DFT results

With ωB97M-V//ωB97X-D3(BJ), we obtain for gaseous BMe(NEtMe)⁻ (anion of: (ethylmethylamido)(methyl)boron) (remark: more diffuse functions might bind the anion more; the ion is at best metastable) a GS spin multiplicity of 1.

With ωB97M-V//ωB97X-D3(BJ), we obtain for gaseous Mo(NtBu)(NH2)⁻ (anion of: amido(tert-butylimido)molybdenum) a GS spin multiplicity of 3.

Calculations on gaseous NiCl2⁺ (cation of: nickel dichloride) with ωB97M-V//ωB97X-D3(BJ) (remark: a ground state's spin is unsure; spin-contaminated) yield a GS spin multiplicity of 2.

Calculations on gaseous MoOF3 with ωB97M-V//ωB97X-D3(BJ) yield a GS spin multiplicity of 2.

Calculations on gaseous Ir(cyclo[CH2CH2CHCHCH2CHCHCH])(EtCp) with ωB97M-V//ωB97X-D3(BJ) yield a GS spin multiplicity of 2.

Calculations on gaseous SiS (name: silicon monosulfide) with ωB97M-V//ωB97X-D3(BJ) yield a GS spin multiplicity of 1.

With ωB97M-V//ωB97X-D3(BJ), we obtain for gaseous PtOF2⁺ (cation of: difluorooxoplatinum) a GS spin multiplicity of 2.

Calculations on gaseous IrCp(CO)2 with ωB97M-V//PBE0-D3(BJ) yield a multiplicity of the most stable spin state of 1.